Crystal, Symmetry, Case, Method, ΔE_N2* (RPBE) [eV]
Ge3Pt2, Pnma, (001) surface plane, RPBE, -0.01